GeSi3 [No. 115] / DFT-HSE06 / mean atomic volume 20.7 Å³/atom
CaNiO3 [I4/mcm], (100) surface, 5.0 Å film / DFT-r2SCAN / net spin moment 0.01 μB per atom
SrScSn, (100)-oriented film, thickness: approx. 7 Å, indexing: ordered cell / DFT-HSE06 / calculated bandgap energy 0.00 eV
Zr3TiMo2N6 [No. 2], neutral N-site vacancy (V_N) (next to 2 Mo, 1 Ti and 3 Zr), 36-atom cell, μi = μi(pure element) / MS-B86bl (remark: doubtful: it includes the strain energy of another functional's geometry) / ΔEf 2.65 eV
NaPSe3 [No. 12] / DFT-HSE06 / mean atomic volume 27.5 Å³/atom
Mg4IrPtSi2 [No. 187], neutral Pt-site vacancy (V_Pt), 32-atom cell, μi = μi(pure element) / DFT-HSE06 (remark: doubtful: it includes the strain energy of another functional's geometry) / ΔEf 4.86 eV
SnPtO4 [No. 65] / MS0 (remark: doubtful: it includes the strain energy of another functional's geometry) / formation energy per atom -1.21 eV per atom
SrLaCuSe3 [No. 11], (010) surface, 4.1-Å-thick slab / HISS+SOC (remark: doubtful: it includes the strain energy of another functional's geometry) / E_surf 0.53 J m-2